| formula | symmetry | system | functional | result |
|---|---|---|---|---|
| NaRb2Se4Ta | Fddd | - | r²SCAN+rVV10 | theoretical density 4.15 g/cm3; E_compound − E_competing phases 98 meV per atom; cohesive energy per atom 3.93 eV/atom |
| Ga3La2Zn | Fmmm | - | r²SCAN | theoretical density 6.39 g/cm3; E_compound − E_competing phases 17 meV per atom; cohesive energy per atom 3.68 eV/atom; electronic density of states at the Fermi level N(E_F) 0.55 per eV per atom |
| BrTe | C2/m | - | r²SCAN+rVV10 | theoretical density 5.23 g/cm3; E_compound − E_competing phases 7 meV per atom; cohesive energy per atom 2.25 eV/atom |
| SbTeTi | Immm | - | r²SCAN+rVV10 | theoretical density 7.16 g/cm3; cohesive energy per atom 4.02 eV/atom; electronic density of states at the Fermi level N(E_F) 0.146 per eV per atom |
| HfCoGe | Pnma | no spin | r²SCAN | theoretical density 11.49 g/cm3; cohesive energy per atom 5.60 eV/atom; electronic density of states at the Fermi level N(E_F) 0.692 per eV per atom |
| CV3Zr | Pnma | - | r²SCAN | theoretical density 6.54 g/cm3; E_compound − E_competing phases 100 meV per atom; cohesive energy per atom 5.78 eV/atom; electronic density of states at the Fermi level N(E_F) 0.85 per eV per atom |
| LiMgAs | F-43m | - | r²SCAN | theoretical density 3.00 g/cm3; E_compound − E_competing phases 325 meV per atom; cohesive energy per atom 2.62 eV/atom |
| Hf3N4W | Pm-3m | - | r²SCAN | theoretical density 14.34 g/cm3; E_compound − E_competing phases 277 meV per atom; cohesive energy per atom 7.14 eV/atom; electronic density of states at the Fermi level N(E_F) 0.45 per eV per atom |